{"formula": "trigonal KRbSb2Zn2", "sg": "P-3m1", "xc": "r2SCAN+rVV10", "mean on site force constant (Rb) [N/m]": 27, "mean on site force constant (K) [N/m]": 27, "mean on site force constant (Zn) [N/m]": 88, "mean on site force constant (Sb) [N/m]": 105}
{"formula": "CuTaS3", "sg": "Pnma", "xc": "r²SCAN", "static dielectric constant": 20.1}
{"formula": "NiCoFeF6", "sg": "P42nm", "case": "at 300 K", "xc": "r2SCAN+U", "lattice thermal conductivity (a) [W/(m K)]": 7.9, "lattice thermal conductivity (b) [W/(m K)]": 7.9, "lattice thermal conductivity (c) [W/(m K)]": 11}
{"formula": "orthorhombic ordered Hg0.5Zn0.5S", "sg": "Pmn21", "xc": "r²SCAN", "remark": "signs depend on the cell's orientation", "second-harmonic coefficient (d33) [pm/V]": -34.7, "second-harmonic coefficient (d31) [pm/V]": 13.6, "second-harmonic coefficient (d32) [pm/V]": 12.2}
{"formula": "orthorhombic As2S5", "sg": "Fdd2", "case": "conduction electrons", "xc": "HSE06+SOC", "Seebeck coefficient at 900 K (doping 1e+18 per cm³) [μV/K]": -709, "Seebeck coefficient at 900 K (doping 1e+19 per cm³) [μV/K]": -511, "Seebeck coefficient at 900 K (doping 1e+20 per cm³) [μV/K]": -314, "Seebeck coefficient at 900 K (doping 1e+21 per cm³) [μV/K]": -126}
{"formula": "Zn3V2O8", "sg": "C2/c", "xc": "r²SCAN", "electronic permittivity": 4.09, "ionic permittivity": 6.97, "refractive index": 2.02, "birefringence": 0.011, "reflectance below the gap": 0.115, "electronic polarisability [Å³ per formula unit]": 19.3}
{"formula": "trigonal CaSe3Sr2", "sg": "P-3m1", "case": "conduction electrons", "xc": "HSE06+SOC", "Seebeck coefficient at 600 K (doping 1e+18 per cm³) [μV/K]": -577, "Seebeck coefficient at 600 K (doping 1e+19 per cm³) [μV/K]": -379, "Seebeck coefficient at 600 K (doping 1e+20 per cm³) [μV/K]": -191, "Seebeck coefficient at 600 K (doping 1e+21 per cm³) [μV/K]": -58}
{"formula": "alpha-BiO5PbV", "xc": "HSE", "electronic permittivity": 4.59, "refractive index": 2.14, "birefringence": 0.115, "reflectance below the gap": 0.132, "electronic polarisability [Å³ per formula unit]": 16.8}
{"formula": "δ-O3SiSr", "measured": "O3SiSr (monoclinic): refractive index = 1.599 (at 589 nm, smaller of two listed indices)", "xc": "HSE", "electronic permittivity": 2.66, "refractive index": 1.63, "birefringence": 0.029, "reflectance below the gap": 0.057, "electronic polarisability [Å³ per formula unit]": 6.02}
{"formula": "Mg3BN3", "sg": "P63/mmc", "xc": "r²SCAN", "highest mode slope [cm-1/GPa]": 7.0, "highest mode Gruneisen parameter": 0.41, "least Gruneisen parameter of modes from 50 cm-1": -3.2, "bulk modulus [GPa]": 108}
{"formula": "trirutile Bi2MgO6", "case": "O 1s core electrons, reference: IrO2, in space group 136", "xc": "r²SCAN", "binding energy from the valence band top [eV]": 527.54, "binding energy shift [eV]": -2.46, "initial state part of the shift [eV]": -2.97, "screening part of the shift [eV]": 0.51}
{"formula": "trigonal BaCr2O8Pd", "sg": "P-3", "case": "O 1s core electrons", "xc": "HSE", "binding energy from the valence band top [eV]": 527.70}